DFT results

| crystal | symmetry | case | functional | ¹³C isotropic hyperfine parameter a_iso [MHz] | anisotropic ¹³C HFC A_aniso (A∥ = A_iso + 2A_aniso) [MHz] | Voronoi atomic spin population ρ [electrons] |
|---|---|---|---|---|---|---|
| C | Fd-3m | Ni on C's site, charge -2, spin 1, about C3v symmetry, nucleus: C with 3 C at 1.48 to 1.50 Å and 1 Ni at 1.78 Å, 1.78 Å from the atom with the most spin, mean of 3 alike | PBEsol on HSE06 geometries | 11.7 | 11.9 | 0.189 |